{"compound": "GdAlO3 (gadolinium orthoaluminate)", "space_group": "No. 74", "system": "neutral gadolinium vacancy, 40-atom simulation cell, with respect to the elemental phases", "method": "GGA-PBEsol", "formation energy E_f [eV]": 12.44}
{"compound": "intermetallic BaMgAu", "space_group": "No. 187", "system": "neutral carbon interstitial, 24-atom simulation cell, with respect to the elemental phases", "method": "PET-OMAD-S (machine-learned potential)", "formation energy E_f [eV]": 2.24}
{"compound": "Sc10Ga3Bi3", "space_group": "P-62m", "system": "neutral Bi-on-Ga antisite, 32-atom cell, from the pure elements", "method": "r²SCAN", "formation energy E_f [eV]": -0.25}
{"compound": "Hg6SeTe5", "space_group": "No. 6", "system": "neutral tellurium vacancy (site 2 of 5), 24-atom simulation cell, with respect to the elemental phases", "method": "LDA", "formation energy E_f [eV]": 2.48}
{"compound": "intermetallic Mg2AuAg", "space_group": "No. 123", "system": "neutral antisite gold on the silver sublattice, 32-atom simulation cell, with respect to the elemental phases", "method": "HSE06", "remark": "doubtful: it includes the strain energy of another functional's geometry", "formation energy E_f [eV]": -0.75}
{"compound": "tantalum vanadium carbide (Ta4V2C3)", "space_group": "No. 156", "system": "neutral oxygen interstitial, 36-atom simulation cell, with respect to the elemental phases", "method": "GGA-PBEsol", "formation energy E_f [eV]": -2.61}
{"compound": "yttrium hafnium zirconium nitride (Y2HfZrN4)", "space_group": "No. 10", "system": "neutral antisite yttrium on the hafnium sublattice, 32-atom simulation cell, with respect to the elemental phases", "method": "SevenNet-l3i5 (machine-learned potential)", "formation energy E_f [eV]": 0.34}
{"compound": "intermetallic Ag7Al", "space_group": "No. 123", "system": "neutral aluminum vacancy, 32-atom supercell, Ag-rich conditions", "method": "HSE06", "remark": "doubtful: it includes the strain energy of another functional's geometry", "formation energy E_f [eV]": 0.57}
{"compound": "platinum germanide (Pt7Ge)", "space_group": "No. 225", "system": "neutral antisite platinum on the germanium sublattice, 32-atom supercell, Ge-rich conditions", "method": "MS1", "remark": "doubtful: it includes the strain energy of another functional's geometry", "formation energy E_f [eV]": 2.05}
{"compound": "intermetallic Au3Ag", "space_group": "No. 25", "system": "neutral antisite gold on the silver sublattice, 32-atom supercell, Ag-rich conditions", "method": "r²SCAN", "formation energy E_f [eV]": 0.20}
{"compound": "intermetallic Ti6Ir7Al16", "space_group": "No. 225", "system": "neutral antisite aluminum on the titanium sublattice, 29-atom simulation cell, with respect to the elemental phases", "method": "MS-B86bl", "remark": "doubtful: it includes the strain energy of another functional's geometry", "formation energy E_f [eV]": 0.09}
{"compound": "La6CO5", "space_group": "No. 12", "system": "neutral hydrogen interstitial, 36-atom simulation cell, with respect to the elemental phases", "method": "MACE-MPA-0 (machine-learned potential)", "formation energy E_f [eV]": -0.15}
{"compound": "Zr7TiN8", "space_group": "P4/mmm", "system": "neutral H interstitial, 32-atom cell, from the pure elements", "method": "SevenNet-l3i5 (machine-learned potential)", "formation energy E_f [eV]": 1.29}
{"compound": "In4Ga4Se5Te3", "space_group": "No. 6", "system": "neutral antisite tellurium on the selenium sublattice (site 2 of 5), 32-atom simulation cell, with respect to the elemental phases", "method": "rVV10", "formation energy E_f [eV]": 0.42}
{"compound": "zirconium tin sulfide (Zr5Sn3S)", "space_group": "No. 193", "system": "neutral antisite zirconium on the tin sublattice, 36-atom simulation cell, with respect to the elemental phases", "method": "PET-MAD-S 1.6 (machine-learned potential)", "formation energy E_f [eV]": 2.35}
{"compound": "PbTe2", "space_group": "Pa-3", "system": "neutral Pb vacancy, 24-atom cell, Pb-rich", "method": "r²SCAN", "formation energy E_f [eV]": 1.84}